Simulation summary

Q: What does r2SCAN+rVV10 give for the band of the bend of OH bonded to Si (mixed with the Si-O stretch of OH bonded to Si; motion of the slab's own bonds; the 2nd highest in wavenumber of 4 such; one mode per cell) at the reacting site before the step O-H* + SiMe2(NMe2)2 → O-SiMe(NMe2)2* + CH4 on OH-terminated amorphous SiO2 (4.1 OH nm⁻²) (A_cell = 1.5 nm²) (remark: such values missed their lab check in r2SCAN+rVV10; one small patch, and a learned potential made the glass)?
A: The wave number (harmonic) is 1063 cm⁻¹.

Task: estimate the rev-vdW-DF2 result for the band of the bend of GeH bonded to three Si (2 modes per cell) at the reacting site after the step AsH3(g) → AsH2* + H* (at neighbouring atoms of two dimers in one row (bare Ge and bare Ge)) on clean Si(001)-(2×1) surface (A_cell = 2.4 nm²) (remark: the product may have lower forms).
Answer: harmonic vibrational frequency (intensity-weighted average) 532 cm⁻¹